First-principles data

We ran HSE06 on r2SCAN geometries on a Zn atom (bonded to 4 O; 3.88 Å from the defect) at interstitial H (charge +1; as a hydroxyl; nearest metals Zn at 2.2 Å, Ga at 2.4 Å, In at 2.7 Å, Ga at 2.8 Å and In at 2.9 Å) in InGaZnO4 with an amorphous structure (remark: such values missed their lab check; a learned potential made the glass) and found that its quadrupole coupling C_Q of ⁶⁷Zn is -19.1 MHz.
When a vacancy on the Al sublattice in Ni5Al3 [No. 65] (the 4j Al site, with the a axis shorter than b) is calculated with LAK + defect scattering theory (remark: not checked against measurements), the residual resistivity in the dilute limit (averaged over directions) is 12.6 μΩ cm per at.%.
When shear displacement of 1/3[1-100] across the (0001) slip plane in CdS [No. 186] (in the glide set, under 2% compressive biaxial strain in the plane) is calculated with r²SCAN (remark: not checked against measurements), the unstable stacking fault energy (relaxed only along the normal) is 663 mJ/m², the fraction of the slip at the energy's maximum (relaxed only along the normal) is 0.5, the greatest restoring stress (relaxed only along the normal) is 9.33 GPa and the fault energy after the whole slip (relaxed only along the normal) is 11.8 mJ/m².
When Mg and Zr co-doped wurtzite AlN (16.7% and 16.7% of cation sites, respectively) ((0001) film at +1% biaxial strain, one quasi-random Al32Mg8Zr8N48 cell) is calculated with r2SCAN+rVV10 (remark: this method missed its lab check), the electromechanical coupling kt² is 22.6 %.
When a two-atom system of uncharged Fe and Mo in free space (lowest electronic state found, classical scattering by the repulsive part of the potential, by centre-of-mass energy) is calculated with scalar-relativistic MP2 (remark: not checked against measurements; less sure, as one determinant describes the pair poorly; far from CCSD(T), as second order isn't enough), the momentum-transfer cross section (at 100 eV) is 3.51 Å², the momentum-transfer cross section (at 300 eV) is 2.33 Å², the momentum-transfer cross section (at 1000 eV) is 1.35 Å² and the momentum-transfer cross section (at 3000 eV) is 0.716 Å².
When 2H-phase MoS2 (P63/mmc) with 12.5% substitution of Re for Mo (dopant density 2.3×10²¹ cm⁻³) (bulk layered crystal, periodic array of neutral dopants, at the undoped r2SCAN+rVV10 lattice, no spin-orbit coupling) is calculated with r2SCAN on r2SCAN+rVV10 geometries (remark: not checked against measurements), the shift on doping of the lowest level into which the conduction band edge splits is -0.159 eV, the spectral weight of the lowest level into which the conduction band edge splits is 47 %, the shift on doping of the second-lowest level into which the conduction band edge splits is -0.059 eV, the spectral weight of the second-lowest level into which the conduction band edge splits is 33 %, the shift on doping of the third-lowest level into which the conduction band edge splits is -0.016 eV and the spectral weight of the third-lowest level into which the conduction band edge splits is 10 %.
When D011 Al3Ni is calculated with RPBE (remark: not checked against measurements), the squared Drude plasma energy (along a) is 20.3 eV², the squared Drude plasma energy (along b) is 28.7 eV² and the squared Drude plasma energy (along c) is 21.7 eV².
When substitutional Ge on the Al site in YAl3N4 [No. 8] (an ordered alloy, on the 2a site with 4 N neighbours at a mean 1.96 Å) is calculated with r²SCAN (remark: this charge state isn't settled), the Bader charge of the Ge atom (defect charge +1) is 1.93 e and the Bader charge of the Ge atom (defect charge -1) is 0.93 e.
When the gas-phase dissociative electron attachment e⁻ + CpH → Cp⁻ + H (parent molecule: cyclopentadiene) is calculated with PBE0-D3(BJ)//ωB97X-D3(BJ) (remark: not checked against measurements), the thermochemical threshold energy at 0 K is 1.58 eV.
We ran ωB97M-V//ωB97X-D3(BJ) on the gas-phase dissociation Nb(O)Me2⁺ → Nb(O)Me⁺ + CH3 (remark: not checked against measurements) and found that its dissociation energy at 0 K is 2.87 eV.
When Mg on In's site with added H near the interface of amorphous HfO2 on amorphous In2O3 (3.0 Å into the amorphous In2O3 from interface 1) is calculated with HISS (remark: one site in one model; shallow levels aren't counted; its depth differs with its charge), the stable charge with the Fermi level at the VBM of amorphous In2O3 is 2 e and the stable charge with the Fermi level at the CBM of amorphous In2O3 is 0.00 e.
We ran r2SCAN ΔSCF on an interstitial N atom in m-HfO2 (charge +3, atom: Hf with 7 O at 1.99 to 2.30 Å and 1 N at 2.67 Å, 2.7 Å from the defect) (remark: such values missed their lab check, which had only other elements; the frozen core may make Hf's shifts 10 to 20% too large) and found that its core-level Hf 4f binding-energy shift (relative to the perfect crystal) is 1.01 eV, its initial-state part of the Hf 4f shift (relative to the perfect crystal) is 1.03 eV and its final-state (screening) part of the Hf 4f shift (relative to the perfect crystal) is -0.02 eV.
We ran r2SCAN+rVV10 on rescaled r2SCAN geometries on boron trapped by the carbon vacancy in TiC [No. 225] (B next to 6 Ti, including the vacancy's formation, B taken from α-rhombohedral B, removed C referred to the pure element) (remark: not checked against measurements) and found that its solution energy (without zero-point energy) is 1.33 eV.
When perovskite-phase SrTiO3 ((001) film clamped to the lattice of SrVO3, space group I4cm, pseudocubic axes a ≤ b, single domain at 0 K and fixed strain) is calculated with PBEsol (remark: the same calculation in r2SCAN+rVV10 missed its lab check; the cell is polar, so this may be a frozen ferroelectric's response; omits the quantum motion that keeps real SrTiO3 non-polar), the permittivity between fields of ±1 MV/cm (normal to the film) is 54.8, the polarization induced by 1 MV/cm (normal to the film, in the stiffer sense) is 4.02 μC/cm² and the energy density stored at 1 MV/cm (normal to the film, in the stiffer sense) is 1.94 J/cm³.
We ran ωB97M-V//ωB97X-D3(BJ) on the gas-phase ion-pair dissociation e⁻ + PH2Br → PHBr⁺ + H⁻ + e⁻ (remark: not checked against measurements) and found that its thermochemical threshold energy at 0 K is 11.35 eV.
When a divacancy (V2) in diamond-cubic Ge (at the measured lattice, charge -3, spin 1/2, about C1 symmetry, nucleus: Ge with 3 Ge at 2.49 to 2.53 Å, 4.28 Å from the atom with the most spin) is calculated with r2SCAN on HSE06 geometries (remark: probably depends on the cell's size; sensitive to the k-mesh; rough, as it's sensitive to the k-mesh; the isotropic part lacks core polarization), the isotropic ⁷³Ge hyperfine coupling a is -10.3 MHz and the axial ⁷³Ge hyperfine coupling b (A∥ = a + 2b) is -1.01 MHz.